First-principles data

W (space group Im-3m), N trapped at a vacancy by r2SCAN (remark: not checked against measurements) → log10 of the vacancies per host atom needed to trap half of the N (100 °C) -35.6, log10 of the vacancies per host atom needed to trap half of the N (400 °C) -19.8, log10 of the vacancies per host atom needed to trap half of the N (800 °C) -12.5
cubic NiAl (space group Pm-3m, No. 221), one N atom captured by the Ni monovacancy by RPBE on rescaled r2SCAN geometries (remark: not checked against measurements) → log10 of the vacancies per host atom needed to trap half of the N (100 °C) -13.5, log10 of the vacancies per host atom needed to trap half of the N (400 °C) -7.6, log10 of the vacancies per host atom needed to trap half of the N (800 °C) -4.9
cubic Cu (space group Fm-3m, No. 225), N at a vacancy trap site by RPBE on rescaled r2SCAN geometries (remark: not checked against measurements) → log10 of the vacancies per host atom needed to trap half of the N (100 °C) -5.0, log10 of the vacancies per host atom needed to trap half of the N (400 °C) -3.2, log10 of the vacancies per host atom needed to trap half of the N (800 °C) -2.3
cubic Pt (space group Fm-3m, No. 225), N at a vacancy trap site by PBEsol on rescaled r2SCAN geometries (remark: not checked against measurements; run without spin, though r2SCAN would give the crystal moments; a site further from the vacancy may bind it more) → log10 of the vacancies per host atom needed to trap half of the N (100 °C) -2.7, log10 of the vacancies per host atom needed to trap half of the N (400 °C) -2.0, log10 of the vacancies per host atom needed to trap half of the N (800 °C) -1.7